{"formula": "infinite-layer SrCuO2", "case": "substitutional Mg on the Sr site (MgSr), sublattice concentration 1/8", "xc": "PBEsol", "density of states within about 0.4 eV of the Fermi level [states/eV per atom]": 0.216}
{"formula": "Ni7Ge4", "sg": "No. 187", "case": "neutral Ni-on-Ge antisite defect (NiGe) (10-fold site), calculated in a cell of 33 atoms", "xc": "MVS", "density of states within about 0.4 eV of the Fermi level [states/eV per atom]": 0.589}
{"formula": "YPb3", "sg": "No. 221", "xc": "SCAN", "density of states within about 0.4 eV of the Fermi level [states/eV per atom]": 0.513}
{"formula": "α-Pt2Si", "case": "substitutional In on the Pt site (InPt), sublattice concentration 1/16", "xc": "HSE06", "density of states within about 0.4 eV of the Fermi level [states/eV per atom]": 0.237}